Simulation summary

Formula & Symmetry & Theory & Result \\
\hline
Ag2InGaSe4 & I-4 & r2SCAN & ρ 5.62 g/cm³; energy above the convex hull of competing phases 1 meV/atom; cohesive energy of the solid 3.17 eV/atom \\
MoTeS/WTeSe bilayer & - & r²SCAN+rVV10 & adhesion energy 17.8 meV/Å^2; interlayer spacing 3.41 Å; interface dipole 0.113 eV \\
PtTeSe/SnS bilayer & - & HSE06 with r²SCAN's spin-orbit shift & computed band gap Eg of SnS 2.13 eV; computed band gap Eg of PtTeSe 1.13 eV \\
rhombohedral SnGe₇Te₈ & R3m & HSE06 & computed bandgap energy 0.55 eV \\